Relaxed structures from a DFT study of these cases:
- a Ga dangling bond (backed by two As and one O) with Mg in place of the Ga near the interface of Al2O3 on cation-terminated In0.5Ga0.5As(001)
- a Ga dangling bond (backed by two As and one O) near the interface of Al2O3 on cation-terminated In0.5Ga0.5As(001)

They can include metastable forms and reference structures, such as a clean host or a free molecule. Learned potentials proposed many of the starting structures, and made any amorphous part.

A periodic cell (Al58As48Ga27HIn28MgO98), relaxed in r2SCAN:
261
Lattice="11.849 0 0 0 11.7451 0 0.4268 0.5867 31.418" pbc="T T T"
In 6.521 5.623 0.021
Ga 9.065 3.138 0.156
In 11.528 6.304 0.18
O 7.869 10.54 0.159
In 0.358 11.731 0.259
In 6.128 11.725 0.519
Ga 8.944 9.166 0.845
Ga 2.904 9.105 0.853
As 4.416 4.561 1.36
As 7.658 1.743 1.676
As 10.223 4.657 1.744
As 1.709 1.616 1.797
As 1.553 7.363 1.774
As 7.51 7.412 1.778
As 4.398 10.559 2.042
As 10.481 10.636 1.966
In 0.045 3.109 3.132
In 5.918 3.203 3.053
Ga 3.13 5.952 3.073
Ga 9.005 0.306 3.265
Ga 8.854 6.025 3.283
In 5.982 8.897 3.316
In 0.101 8.975 3.314
Ga 2.961 0.286 3.403
As 1.702 4.569 4.599
As 7.62 10.48 4.649
As 4.448 1.74 4.703
As 10.307 1.765 4.744
As 7.495 4.559 4.706
As 4.314 7.471 4.696
As 10.29 7.5 4.702
As 1.671 10.454 4.791
In 6.02 0.198 6.138
Ga 3.04 3.167 6.145
In 0.112 6.048 6.108
Ga 8.961 9.022 6.146
In 11.893 0.23 6.174
Ga 8.913 3.169 6.193
In 5.965 6.075 6.178
Ga 3.028 8.985 6.206
As 1.676 1.698 7.62
As 10.329 4.626 7.616
As 1.651 7.531 7.646
As 7.581 7.571 7.618
As 4.413 10.484 7.624
As 10.305 10.489 7.632
As 7.584 1.671 7.653
As 4.376 4.615 7.652
Ga 3.04 0.221 9.074
Ga 8.96 0.212 9.107
In 5.994 3.161 9.111
In 11.917 3.153 9.1
Ga 3.029 6.085 9.102
Ga 8.975 6.112 9.066
In 5.996 9.032 9.115
In 11.901 9.022 9.097
As 7.613 4.66 10.548
As 1.652 10.513 10.54
As 4.392 1.691 10.565
As 10.332 1.676 10.58
As 1.647 4.657 10.567
As 4.406 7.532 10.573
As 10.327 7.543 10.58
As 7.601 10.495 10.581
In 6.042 0.273 12.032
Ga 3.023 3.192 11.991
Ga 8.984 3.201 12.006
Ga 3 9.012 11.965
Ga 8.956 9.007 12.029
In 6.043 6.113 12.072
In 11.932 6.11 12.091
In 11.934 11.965 12.071
As 4.387 10.479 13.36
As 1.649 1.793 13.483
As 7.625 1.791 13.49
As 4.407 4.625 13.482
As 1.662 7.624 13.549
As 10.308 10.457 13.497
As 10.351 4.612 13.553
As 7.647 7.561 13.579
Ga 3.073 12 14.746
Ga 3.057 6.105 14.925
In 5.99 9.124 14.895
Ga 8.994 12.022 14.884
In 5.969 3.178 15.009
In 11.934 3.197 15.11
Ga 9.016 6.046 15.065
In 11.809 8.978 15.067
As 1.606 10.696 16.208
As 4.496 1.458 16.335
As 7.462 10.761 16.301
As 4.501 7.55 16.377
As 10.369 1.564 16.5
As 7.642 4.532 16.53
As 1.774 4.702 16.483
As 10.38 7.427 16.682
Ga 2.914 9.057 17.399
Ga 8.772 9.121 17.492
Ga 3.087 2.915 17.629
In 6.432 6.452 17.789
In 0.444 0.491 18.023
Ga 8.886 2.819 18
O 1.541 8.008 18.147
In 6.097 0.404 18.278
In 0.503 6.197 18.29
O 7.391 8.174 18.387
O 1.636 2.136 18.588
O 7.857 1.506 18.934
O 4.358 3.345 18.941
H 9.664 3.702 19.012
O 2.837 10.036 19.077
O 8.772 10.182 19.115
O 3.404 6.043 19.501
O 4.357 0.722 19.609
Al 1.377 8.997 19.578
Al 7.245 9.317 19.748
O 5.751 10.27 19.666
O 0.759 4.651 19.762
Al 4.61 4.855 19.778
O 6.104 5.846 19.789
O 11.531 9.367 19.824
O 11.688 11.792 19.962
Al 1.183 2.981 20.069
Al 10.218 10.671 20.12
Al 4.063 10.806 20.136
O 11.834 6.995 20.472
Al 4.404 2.266 20.582
Al 8.037 1.501 20.754
O 11.5 2.531 20.823
O 6.303 2.232 20.911
O 2.303 8.342 20.94
Al 3.14 6.838 20.983
O 9.604 0.522 21.117
O 2.633 2.957 21.087
Al 0.503 5.545 21.245
O 7.239 8.238 21.189
Al 6.243 6.74 21.35
Al 11.048 8.376 21.333
O 4.786 4.054 21.374
O 9.636 9.577 21.41
O 8.601 3.126 21.506
Al 11.464 0.876 21.631
O 3.231 10.646 21.789
Al 10.332 3.317 21.942
Al 6.747 3.72 21.913
O 7.375 11.961 21.942
O 2.17 5.69 21.988
O 4.594 6.96 21.974
O 4.333 1.228 22.192
O 11.002 4.939 22.228
O 1.289 0.954 22.398
Al 3.117 4.109 22.429
O 6.971 5.472 22.358
O 9.938 7.426 22.463
Al 8.538 8.591 22.49
O 0.382 9.092 22.522
Al 2.201 9.277 22.453
Al 6.014 1.121 22.63
Al 9.017 11.531 22.809
Al 2.906 12.117 22.84
O 10.902 11.484 23.034
O 11.05 2.351 23.253
O 6.557 2.732 23.37
Al 10.331 6.067 23.481
O 1.656 3.78 23.608
O 2.932 8.139 23.623
O 4.206 4.783 23.695
O 8.598 10.002 23.664
Al 1.081 2.098 23.792
Al 3.863 6.599 23.787
O 7.644 7.734 23.827
Al 11.858 10.272 23.811
O 8.871 1.194 23.969
Al 7.319 6.034 24.04
O 1.852 10.384 24.05
O 9 5.221 24.237
O 6.19 0.505 24.413
O 2.838 1.311 24.381
O 11.815 6.402 24.415
Al 7.365 1.814 24.617
Al 1.242 5.149 24.721
O 5.338 6.855 24.714
Al 10.354 1.705 24.899
Al 2.462 9.028 25.083
Al 8.22 8.987 25.093
O 12.136 1.5 25.248
Al 5.095 4.683 25.229
O 6.851 4.819 25.238
O 2.688 5.988 25.244
O 11.08 9.613 25.241
O 6.399 9.599 25.397
O 9.522 7.618 25.526
Al 8.58 4.178 25.703
Al 11.459 7.823 25.674
O 10.278 3.384 25.763
Al 3.736 1.507 25.895
Al 5.45 8.2 25.881
Al 6.11 11.268 25.898
O 4.686 3.06 25.983
O 7.87 2.559 26.08
O 1.301 8.367 26.197
O 3.785 8.808 26.206
O 9.805 0.543 26.302
O 1.102 4.343 26.307
O 4.609 11.867 26.6
O 8.643 9.747 26.69
Al 10.339 10.544 26.717
Al 0.791 1.097 26.853
O 4.612 5.413 26.879
Al 11.462 3.697 27.049
Al 2.694 5.178 27.004
O 11.194 6.63 27.005
Al 9.43 6.697 27.029
O 2.436 1.585 27.149
O 6.631 7.512 27.061
O 12.156 11.225 27.081
O 8.782 5.083 27.239
O 6.98 12.109 27.243
Al 8.504 1.31 27.382
Al 2.648 8.156 27.594
Al 4.944 3.722 27.729
O 11.636 2.13 27.908
O 1.964 6.504 27.966
Al 7.681 8.873 28.029
Al 5.667 6.381 28.115
O 3.211 3.924 28.233
O 10.86 9.531 28.25
Al 12.144 6.253 28.405
O 8.917 7.502 28.443
O 4.213 7.597 28.393
O 6.098 9.741 28.424
Al 5.441 12.182 28.4
O 8.882 2.701 28.526
O 6.345 4.661 28.464
O 4.958 2.181 28.55
O 11.671 4.563 28.608
Al 0.417 10.476 28.645
Al 8.095 4.261 28.718
O 2.017 9.59 28.682
Al 3.114 2.064 28.765
O 9.272 12.083 28.862
Al 10.579 1.469 29.234
O 3.703 12.007 29.195
Al 5.232 8.605 29.422
Al 10.039 8.492 29.476
O 8.472 9.527 29.513
O 11.482 7.241 29.626
O 6.227 7.152 29.739
O 11.865 11.888 29.736
Al 3.051 10.542 29.789
Al 8.099 11.175 29.813
O 6.536 12.044 29.866
O 1.933 2.552 30.048
Al 0.5 3.657 29.987
O 8.359 4.757 30.444
O 10.877 2.716 30.572
O 4.217 9.432 30.571
O 1.147 4.966 30.961
O 10.447 8.727 31.206
O 2.133 10.755 31.273
Mg 2.77 3.98 31.371

A periodic cell (Al58As48Ga27HIn28MgO98), relaxed in HSE06:
261
Lattice="11.849 0 0 0 11.7451 0 0.4268 0.5867 31.418" pbc="T T T"
In 6.487 5.618 0.024
Ga 9.05 3.134 0.134
O 7.85 10.523 0.149
In 11.523 6.288 0.176
In 0.333 11.661 0.305
In 6.127 11.708 0.52
Ga 2.907 9.089 0.834
Ga 8.909 9.138 0.824
As 4.406 4.542 1.374
As 7.647 1.733 1.671
As 10.215 4.645 1.736
As 1.679 1.594 1.789
As 1.542 7.357 1.771
As 7.483 7.39 1.785
As 4.397 10.543 2.04
As 10.448 10.589 1.981
In 11.878 3.096 3.129
In 5.915 3.185 3.057
Ga 3.119 5.942 3.073
Ga 8.99 0.3 3.266
Ga 8.848 6.01 3.28
In 5.971 8.885 3.321
In 0.095 8.952 3.325
Ga 2.952 0.275 3.395
As 1.685 4.556 4.595
As 4.441 1.726 4.701
As 10.302 1.752 4.745
As 7.484 4.547 4.706
As 4.308 7.458 4.699
As 10.285 7.482 4.708
As 7.605 10.468 4.652
As 1.659 10.445 4.789
In 6.009 0.187 6.138
Ga 3.03 3.156 6.142
In 0.105 6.032 6.111
Ga 8.953 9.012 6.148
In 11.886 0.219 6.173
Ga 8.904 3.157 6.194
In 5.957 6.063 6.177
Ga 3.019 8.975 6.206
As 1.664 1.688 7.62
As 10.325 4.614 7.618
As 1.638 7.521 7.646
As 7.569 7.56 7.618
As 4.408 10.473 7.625
As 10.302 10.479 7.632
As 7.57 1.66 7.653
As 4.372 4.604 7.651
Ga 3.033 0.213 9.075
Ga 8.954 0.203 9.108
In 11.911 3.144 9.101
In 5.987 3.153 9.11
Ga 3.023 6.076 9.103
Ga 8.968 6.103 9.067
In 5.99 9.023 9.114
In 11.896 9.015 9.096
As 7.601 4.651 10.549
As 1.642 10.505 10.542
As 4.39 1.684 10.565
As 10.33 1.668 10.581
As 1.637 4.648 10.568
As 4.405 7.526 10.574
As 10.324 7.537 10.579
As 7.589 10.487 10.581
In 6.035 0.266 12.031
Ga 3.018 3.184 11.993
Ga 8.978 3.193 12.007
Ga 2.997 9.007 11.969
Ga 8.95 9 12.029
In 6.038 6.107 12.071
In 11.929 6.107 12.088
In 11.93 11.96 12.071
As 4.386 10.477 13.365
As 1.642 1.784 13.488
As 7.614 1.782 13.491
As 4.407 4.62 13.481
As 10.35 4.611 13.547
As 10.307 10.454 13.496
As 1.654 7.618 13.551
As 7.638 7.555 13.58
Ga 3.07 11.996 14.76
Ga 3.055 6.099 14.927
In 5.988 9.122 14.894
Ga 8.989 12.015 14.886
In 5.966 3.175 15.006
In 11.931 3.201 15.099
Ga 9.015 6.043 15.064
In 11.81 8.983 15.062
As 1.596 10.695 16.223
As 4.503 1.46 16.343
As 7.458 10.749 16.308
As 4.503 7.549 16.374
As 10.365 1.576 16.49
As 7.632 4.534 16.527
As 1.767 4.694 16.485
As 10.389 7.424 16.674
Ga 2.912 9.05 17.407
Ga 8.772 9.105 17.496
Ga 3.086 2.913 17.643
In 6.425 6.449 17.794
In 0.428 0.512 18.014
Ga 8.871 2.817 18.001
O 1.543 8.001 18.158
In 6.102 0.397 18.279
In 0.506 6.195 18.288
O 7.389 8.164 18.388
O 1.631 2.137 18.596
O 7.848 1.503 18.94
O 4.354 3.345 18.954
H 9.652 3.705 19.013
O 2.854 10.021 19.082
O 8.782 10.162 19.115
O 3.407 6.037 19.514
O 4.375 0.719 19.613
Al 1.388 8.99 19.587
Al 7.25 9.308 19.747
O 5.763 10.272 19.668
O 0.75 4.65 19.762
Al 4.608 4.851 19.795
O 6.098 5.842 19.787
O 11.551 9.373 19.844
O 11.67 11.799 19.941
Al 1.187 2.985 20.077
Al 10.222 10.662 20.124
Al 4.074 10.804 20.139
O 11.837 6.994 20.469
Al 4.412 2.264 20.59
Al 8.04 1.502 20.761
O 11.507 2.529 20.832
O 6.309 2.237 20.918
O 2.313 8.34 20.946
Al 3.141 6.832 20.992
O 9.604 0.515 21.117
O 2.637 2.96 21.093
Al 0.501 5.545 21.243
O 7.24 8.23 21.188
Al 6.245 6.733 21.348
Al 11.059 8.374 21.337
O 4.79 4.049 21.385
O 9.641 9.562 21.404
O 8.61 3.122 21.508
Al 11.467 0.868 21.62
O 3.233 10.652 21.787
Al 10.339 3.313 21.949
Al 6.756 3.716 21.92
O 2.165 5.687 21.989
O 4.599 6.954 21.974
O 7.384 11.972 21.952
O 4.343 1.223 22.195
O 11.004 4.938 22.23
O 1.291 0.956 22.398
Al 3.117 4.114 22.433
O 6.979 5.468 22.355
O 9.945 7.423 22.462
Al 8.545 8.584 22.486
O 0.392 9.083 22.527
Al 2.208 9.281 22.452
Al 6.022 1.126 22.637
Al 9.027 11.531 22.808
Al 2.909 12.123 22.838
O 10.914 11.476 23.015
O 11.053 2.358 23.265
O 6.572 2.728 23.372
Al 10.337 6.069 23.484
O 1.661 3.78 23.611
O 2.943 8.142 23.616
O 4.207 4.794 23.695
O 8.606 9.998 23.652
Al 1.077 2.101 23.788
Al 3.87 6.605 23.787
O 7.65 7.735 23.827
Al 11.866 10.27 23.804
O 8.892 1.183 23.976
Al 7.334 6.034 24.035
O 1.858 10.381 24.042
O 9.007 5.225 24.242
O 6.206 0.509 24.42
O 2.841 1.31 24.381
O 11.817 6.404 24.418
Al 7.387 1.808 24.611
Al 1.246 5.154 24.716
O 5.339 6.864 24.716
Al 10.356 1.721 24.916
Al 2.468 9.025 25.072
Al 8.23 8.993 25.087
Al 5.099 4.704 25.227
O 6.854 4.828 25.231
O 2.69 5.994 25.237
O 11.092 9.624 25.241
O 12.139 1.514 25.251
O 6.409 9.611 25.406
O 9.532 7.628 25.52
Al 8.583 4.188 25.71
Al 11.464 7.831 25.671
O 10.284 3.398 25.777
Al 3.743 1.524 25.893
Al 5.457 8.211 25.881
Al 6.126 11.282 25.913
O 4.685 3.079 25.978
O 7.887 2.565 26.062
O 1.308 8.375 26.189
O 3.79 8.822 26.193
O 9.814 0.56 26.32
O 1.101 4.361 26.304
O 4.628 11.897 26.605
O 8.658 9.757 26.678
Al 10.349 10.556 26.715
Al 0.797 1.113 26.851
O 4.612 5.432 26.871
Al 2.695 5.195 26.992
O 11.195 6.649 27.007
Al 9.433 6.714 27.024
O 2.442 1.593 27.145
Al 11.472 3.71 27.055
O 6.637 7.525 27.062
O 12.159 11.245 27.084
O 8.774 5.107 27.238
O 6.993 12.126 27.256
Al 8.513 1.34 27.394
Al 2.656 8.171 27.582
Al 4.937 3.744 27.718
O 11.649 2.142 27.916
O 1.972 6.521 27.957
Al 7.696 8.889 28.02
Al 5.665 6.398 28.108
O 3.208 3.941 28.209
O 10.876 9.546 28.248
Al 12.153 6.268 28.398
O 8.925 7.519 28.439
O 4.22 7.617 28.376
O 6.121 9.744 28.43
Al 5.446 12.223 28.401
O 8.836 2.733 28.516
O 6.331 4.685 28.458
O 4.955 2.212 28.552
O 11.685 4.578 28.607
Al 0.433 10.485 28.638
Al 8.073 4.286 28.715
O 2.033 9.611 28.669
Al 3.117 2.089 28.756
O 9.28 12.123 28.886
Al 10.627 1.449 29.248
O 3.713 12.028 29.192
Al 5.241 8.614 29.41
Al 10.05 8.504 29.467
O 8.496 9.554 29.49
O 11.504 7.256 29.626
O 6.211 7.152 29.746
O 11.888 11.883 29.749
Al 3.065 10.561 29.778
Al 8.094 11.192 29.8
O 6.533 12.064 29.869
O 1.949 2.585 30.037
Al 0.505 3.664 29.983
O 8.331 4.765 30.449
O 10.873 2.726 30.557
O 4.221 9.44 30.555
O 1.139 4.966 30.973
O 10.424 8.704 31.202
O 2.145 10.75 31.263
Mg 2.754 3.971 31.387
